Si substituting for Al at the Σ3 (111)[1-10] symmetric tilt grain boundary in CsCl-type IrAl, substituting on the most compressed Al site, one solute atom per 0.62 nm² by r²SCAN (remark: not checked against measurements) => segregation energy from a substitutional site in bulk IrAl (negative if bound) -1.06 eV